Nb2B3 [Cmcm]
functional: r2SCAN meta-GGA
formation energy: -0.82 eV/atom

(001) CsGaBi surface [P4/nmm]
functional: r2SCAN+rVV10
surface energy: 0.15 J/m2

SmCo9Si2 [I41/amd]
functional: r2SCAN meta-GGA
remark: 4f moments left out
largest atomic moment: 1.60 μB
magnetisation: 1.01 T
size of the spin polarisation at Fermi level: 29 %
lead of parallel spins over the best other order: 63 meV per magnetic atom
experiment: saturation moment per atom = 0.717 μB

Cu2MgGeTe4 [I-42m]
functional: HSEsol
calculated least direct gap: 1.03 eV
density: 5.50 g/cm³
energy above competing phases: 6 meV/atom

La3SbN2 [P-3m1]
functional: r2SCAN meta-GGA
volume: 22.8 Å³/atom

Li3FeCr2O6 [C2/m]
functional: r2SCAN+U
net magnetic moment: 0.00 μB/atom

Ag5Se3 [C2/m]
functional: r2SCAN meta-GGA
volume: 22.4 Å³/atom

(20-1) tantalum triselenide surface [P21/m]
functional: r2SCAN+rVV10
surface energy: 0.28 J/m2

ordered Sr0.75Ca0.25ClF [P4mm]
functional: HSE06 hybrid DFT
formation energy: -3.38 eV/atom

HfIrSi [Pnma]
functional: r2SCAN meta-GGA
density: 14.07 g/cm³
cohesive energy: 7.21 eV/atom
states at Fermi level: 0.577 per eV per atom

MgHfN2 [I41/amd]
functional: G₀W₀@r2SCAN (with r2SCAN's spin-orbit coupling added)
calculated least direct gap by G0W0 with spin-orbit coupling: 1.86 eV
calculated excess of the least direct gap over the band gap by G0W0 with spin-orbit coupling: 0.00 eV

(111) Mg4TiN4 surface [P-1]
functional: r2SCAN meta-GGA
surface energy: 1.62 J/m2